Calculated properties

We ran PBEsol on RuCuAl (I4mm) and found that its electronic DOS in a window of about ±0.2 eV centered on the Fermi energy is 1.004 states/eV per atom and its average Fermi velocity is 2.861 10⁵ m/s.